Computed values

| formula | symmetry | system | theory | remark | surface energy γ [J/m²] | lab value |
|---|---|---|---|---|---|---|
| B₂NP | R3m, #160 | (11-20)-oriented surface, 7.2 Å slab | DFT (r2SCAN) | - | 0.57 | - |
| Cu2O | Pn-3m | (111) surface, 12.2 Å film | PBEsol+U | doubtful: it includes the strain energy of another functional's geometry | 0.92 | - |
| Fe₂CaPAs | I4mm, #107 | (100)-oriented surface, 3.9 Å slab | PET-OMat-S (machine-learned potential) | - | 1.25 | - |
| wurtzite indium antimonide | - | (11-20)-oriented surface, 4.6 Å slab | WC | doubtful: it includes the strain energy of another functional's geometry | 0.38 | - |
| hexagonal close-packed zinc | - | (0001)-oriented surface, 11.6 Å slab | MACE-MPA-0 (machine-learned potential) | - | 0.32 | surface energy 0.575 J/m² (hcp, single crystal, (0001) face, cleavage) |
| Hg5Se2Te3 | Imm2 | (100) surface, 9.2 Å film | Stillinger-Weber (force field) | - | 0.45 | - |
| ZrTiSi2 | Pmn21 | (100) surface, 3.7 Å film | DFT-PBEsol | doubtful: it includes the strain energy of another functional's geometry | 2.13 | - |
| aluminum phosphate | P2₁, #4 | (001)-oriented surface, 4.5 Å slab | MACE-MPA-0 (machine-learned potential) | - | 0.46 | - |
| chalcopyrite copper indium diselenide | I-42d, #122 | (110)-oriented surface, 4.2 Å slab | DFT-PBE | - | 0.26 | - |
| AlGa₂Sb₃ | Imm2, #44 | (100)-oriented surface, 4.4 Å slab | MACE-MPA-0 (machine-learned potential) | - | 0.41 | - |
| beta-Si3N4 | P63/m | (0001) surface, 7.3 Å film | CHGNet 0.3.0+D3(BJ) (machine-learned potential) | - | 2.67 | Si3N4 (phase not stated): mean surface energy 1.8 J/m² (powder, clean, not oxidised) |
| C40 VSi2 | P6422 | (0001) surface, 8.4 Å film | CHGNet 0.3.0 (machine-learned potential) | - | 0.83 | - |
| rock-salt YN | Fm-3m | (001) surface, 4.9 Å film | MACE-MPA-0+D3(BJ) (machine-learned potential) | - | 1.25 | - |
| ordered W₀.₆Mo₀.₄ | Fmmm, #69 | (010)-oriented surface, 6.7 Å slab | PET-OMat-S (machine-learned potential) | - | 3.06 | - |
| Zn2SeTe | P3m1 | (11-20) surface, 4.2 Å film | DFT-PBE | - | 0.16 | - |
| tetragonal strontium titanate | I4/mcm, #140 | (100)-oriented surface, 5.4 Å slab | DFT-PBE | doubtful: it includes the strain energy of another functional's geometry | 0.91 | - |
| GaAl₂As₃ | P3m1, #156 | (11-20)-oriented surface, 6.0 Å slab | MACE-MPA-0 (machine-learned potential) | - | 0.63 | - |
| CoFe₃B₂ | Fmm2, #42 | (110)-oriented surface, 7.0 Å slab | DFT (LDA) | - | 3.43 | - |
| Al₄Co | I4/m, #87 | (001)-oriented surface, 5.7 Å slab | DFT-PBEsol | - | 1.40 | - |
| PbZnNP | P3m1, #156 | (11-20)-oriented surface, 3.8 Å slab | SevenNet-l3i5 (machine-learned potential) | - | 0.33 | - |
| Al₉Ir₂ | P2₁/c, #14 | (001)-oriented surface, 4.4 Å slab | PET-OMat-S (machine-learned potential) | - | 1.54 | - |
| zinc-blende InP | F-43m | (110) surface, 8.3 Å film | PBE+D3(BJ) | - | 0.82 | surface energy 0.86 J/m² ((110) face, fracture surface energy) |
| NiIrSi₂ | Pmm2, #25 | (110)-oriented surface, 8.9 Å slab | MACE-MPA-0 (machine-learned potential) | - | 1.14 | - |
| ordered HgSe₀.₅Te₀.₅ | R3m, #160 | (11-20)-oriented surface, 6.9 Å slab | DFT (r2SCAN) | - | 0.17 | - |
| Ta₃Hf | Cmmm, #65 | (010)-oriented surface, 7.1 Å slab | PET-MAD-S 1.6 (machine-learned potential) | - | 2.25 | - |
| monoclinic silver carbonate | - | (001)-oriented surface, 4.9 Å slab | r²SCAN+D3(BJ) | - | 0.68 | - |
| Ga4AlAs5 | Cm | (11-20) surface, 6.0 Å film | DFT-PBEsol | - | 0.75 | - |
| Ti₂HfSi₃C₆ | Cm, #8 | (010)-oriented surface, 4.8 Å slab | DFT-PBEsol | doubtful: it includes the strain energy of another functional's geometry | 2.21 | - |
| L12 Ni₃Fe | Pm-3m, #221 | (111)-oriented surface, 4.0 Å slab | DFT-PBE | doubtful: it includes the strain energy of another functional's geometry | 1.99 | - |
| GeZrO4 | Cmmm | (100) surface, 13.2 Å film | MACE-MPA-0 (machine-learned potential) | - | 0.66 | - |
| Sn₂CuAu | Pnnm, #58 | (001)-oriented surface, 8.6 Å slab | PBE+D3 | - | 1.02 | - |
| rock-salt HfN | Fm-3m | (001) surface, 11.3 Å film | LDA (VWN) | doubtful: it includes the strain energy of another functional's geometry | 1.92 | - |